Within DFT-HSE06, a technetium-on-zinc substitution in wurtzite ZnO (Q = +2, S = 1/2, point group ~Cs) (remark: the ground state is unsure) is found to have a summed spin population Σρ(O) of 0.16 electrons, a summed spin population Σρ(Tc) of 0.82 electrons and a summed spin population Σρ(Zn) of 0.02 electrons.